Simulation summary

purple plague [Fm-3m], self-supporting film (orientation (100), thickness 1.1 nm), 7 atomic planes thick, aluminum outermost on each side; RPBE on rescaled r2SCAN geometries (remark: not checked against measurements); per-atom excess energy E_exc vs. bulk (0 K, extra atoms vs. Al metal): 0.289 eV atom⁻¹; excess energy normalised by nominal surface area (T = 0 K, extra atoms referred to aluminum metal): 1.37 J m-2
Ru2Si [Pnma], free-standing 0.93 nm diameter [010] nanowire, 21 atoms per repeat, as Ru14Si7; PBEsol on rescaled r2SCAN geometries (remark: not checked against measurements); energy per atom relative to the bulk crystal at 0 K: 1.033 eV atom⁻¹; effective surface energy γ_eff at 0 K (excess energy per nominal area): 2.98 J m-2